DFT results

According to r2SCAN+U, Sr2Ca2CuCo3O12 in Pm has a nearest neighbours (Co–O) of 1.78 Å, a nearest neighbours (Cu–O) of 1.92 Å, a nearest neighbours (Ca–O) of 2.35 Å and a nearest neighbours (Sr–O) of 2.44 Å. At the r2SCAN+rVV10 level, MgK₃Br₆ in Cmc2₁ shows a nearest neighbours (Mg–Br) of 2.46 Å, a nearest neighbours (Br–Br) of 3.08 Å and a nearest neighbours (K–Br) of 3.16 Å.